Simulation summary

| Compound | Case | Theory | d_min(O_ads-Mo_surf) [angstrom] | Largest adsorption-induced change in P-O bond length [angstrom] | Largest adsorption-induced change in O-H bond length [angstrom] | Largest adsorption-induced change in P-C bond length [angstrom] |
|---|---|---|---|---|---|---|
| BuPO3H2 adsorbed on bare Mo(110) | molecularly adsorbed at 0.65 per nm² | r2SCAN+rVV10 | 2.25 | 0.061 | 0.036 | -0.013 |